Computed values

GGA-PBEsol gives tetragonal ordered CsSn$_{0.5}$Ge$_{0.5}$I$_{3}$ (P4/m, no. 83) (-2% uniaxial deformation along [100]) a lattice parameter c of 6.120 Å, a density of 4.754 g/cm3, a mean nearest-neighbor separation of 3.157 Å, a shortest Ge–neighbor distance in the first coordination shell of 2.918 Å, a maximum first-shell bond length around germanium of 3.060 Å and an average Poisson strain of 0.655 %.
PET-MAD-S 1.6 (machine-learned potential) gives TiVGe4 (F222) a formation energy per atom of -0.26 eV per atom.